DFT results

tetragonal RhIr₄Al₅ (space group P4/mmm, no. 123) / r2SCAN meta-GGA / phonon contribution to the basal-plane electrical resistivity at room temperature 4.174 μΩ cm / c-axis resistivity due to electron-phonon scattering at room temperature 4.313 μΩ cm / total EPC strength λ 0.106 / electron mean free path at room temperature 96.21 nm
orthorhombic NaVTe₃ (space group C222₁, no. 20) / HSE06 hybrid DFT (remark: doubtful: it relaxed to a cell whose proportions differ from the given one's by over 8%; without LO-TO splitting) / highest-frequency Γ mode without LO–TO splitting 311 cm^-1
TlSbF4 (space group C2), -1% biaxial strain in the (001) plane / r2SCAN meta-GGA / calculated minimum direct band gap 4.487 eV
trigonal InSnSb (space group P3m1, no. 156), +1.5% [0001] uniaxial strain, lateral dimensions fixed / r2SCAN meta-GGA (remark: without LO-TO splitting) / highest-frequency Γ mode without LO–TO splitting 125 cm^-1
cubic NbRuAs (space group F4̄3m, no. 216) / DFT-LDA / K_0 212 GPa
cubic TiTaMnNi (space group F4̄3m, no. 216) / AM05 / formation energy per atom -0.25 eV atom⁻¹
orthorhombic MnIr (space group Pmma, no. 51) / r2SCAN meta-GGA (remark: not the ground state; doubtful; without LO-TO splitting) / highest-frequency Γ mode without LO–TO splitting 274 cm^-1
trigonal Hf₂SnS₃Se₃ (space group P3m1, no. 156), +3% equibiaxial strain in (0001) / DFT-LDA / cell volume per atom 23.2 Å^3/atom
HfThBr8 (space group I-4m2), on the lattice of HfThCl8 / r2SCAN meta-GGA / calculated band gap 2.88 eV
C54-TiSi₂, -1.6% equibiaxial strain in (100) / PET-OMat-S (machine-learned potential) / energy relative to the unstrained structure 8.451 meV per atom / avg. in-plane stress (+ = tension) -6.173 GPa
orthorhombic Nb₆Cd₃Ag (space group Amm2, no. 38) / HSE06 hybrid DFT / density of states within about 0.4 eV of the Fermi energy 0.442 states/eV per atom
LuScAl2O6 (space group R3) / r2SCAN+D3(BJ)-ATM / cell volume per atom 9.9 Å^3/atom
low cristobalite (SiO₂), under uniaxial strain of +1% in the [001] direction / HSE06 hybrid DFT / mean transverse normal strain 0.110 %
AgNi2VS4 (space group P-42m), +1.2% uniaxial strain along [110] / OFR2 / density of states within about 0.2 eV of the Fermi energy 0.636 states/eV per atom / near-E_F spin polarization -78.65 % / largest atomic spin magnetic moment 0.637 μ_B
trigonal TaNb₂RuN₄ (space group P3m1, no. 156) / AM05 / density of states within about 0.2 eV of the Fermi energy 0.471 states/eV per atom
monoclinic CaMg₅Se₆ (space group C2/m, no. 12), -0.5% equibiaxial strain in (100) / SevenNet-l3i5+D3(BJ) (machine-learned potential) / cell volume per atom 20.8 Å^3/atom
tetragonal Pb₃In₂O₅Se (space group P4/mmm, no. 123) / DFT (PBEsol) (remark: without LO-TO splitting) / highest-frequency Γ mode without LO–TO splitting 664 cm^-1
orthorhombic Co₂RhNi₃Zn₆ (space group Immm, no. 71) / DFT-LDA / calculated band gap 0.00 eV
orthorhombic Ga₃AlSb₂P₂ (space group Cmm2, no. 35) / DFT (PBEsol) (remark: without LO-TO splitting) / highest-frequency Γ mode without LO–TO splitting 388 cm^-1
trigonal RbCsZn₂P₂ (space group P3̄m1, no. 164) / optB86b-vdW / m_h* (harmonic average over directions) 0.177 m₀
CaAg2S2 (space group P-3m1) / HSE06 hybrid DFT / cell volume per atom 20.9 Å^3/atom
orthorhombic GeZr₃C₃Sn (space group Amm2, no. 38) / PET-MAD-S 1.6 (machine-learned potential) / formation energy per atom 0.17 eV atom⁻¹
monoclinic LiC₂O₂ (space group C2/m, no. 12), -1% equibiaxial strain in (010) / HISS / lowest Γ-point phonon frequency excluding acoustic modes (imaginary reported as negative) 90.24 cm^-1
tetragonal MoFe₄ (space group I4/m, no. 87) / EAM (force field) / lowest Γ-point phonon frequency excluding acoustic modes (imaginary reported as negative) 171.3 cm^-1
trigonal AlBP₂ (space group P3m1, no. 156), 2.5 GPa / PBEsol+D3(BJ) / cell volume per atom 15.1 Å^3/atom
tetragonal GeSi₇ (space group P4̄m2, no. 115) / GFN1-xTB (tight binding) / cell volume per atom 22.3 Å^3/atom
TiNiCuSi2 (space group I-4m2) / TM / formation energy per atom -0.58 eV atom⁻¹
hexagonal MoN (space group P6₃/mmc, no. 194), under uniaxial strain of +1.5% in the [0001] direction / PET-MAD-S 1.6 (machine-learned potential) / energy relative to the unstrained structure 3.100 meV per atom / longitudinal stress in uniaxial tension (+) or compression (−) 6.957 GPa
tetragonal Ti₂WIn (space group P4/mmm, no. 123), under uniaxial strain of +3% in the [110] direction / DFT (PBEsol) / cell volume per atom 17.2 Å^3/atom
NiCu2Ag2 (space group Cm) / PET-OMat-S (machine-learned potential) / cell volume per atom 13.9 Å^3/atom
trigonal Co₂SnGe₂ (space group P3̄m1, no. 164), constrained to the Co₂GaGe₂ lattice / r2SCAN meta-GGA / electron-phonon resistivity at 300 K 31.3 μΩ cm
tetragonal Ti₃Pd₅ (space group P4/mmm, no. 123), +1.5% equibiaxial strain in (001) / HISS / density of states within about 0.2 eV of the Fermi energy 0.380 states/eV per atom / energy relative to the unstrained structure 5.612 meV per atom / avg. in-plane stress (+ = tension) 3.897 GPa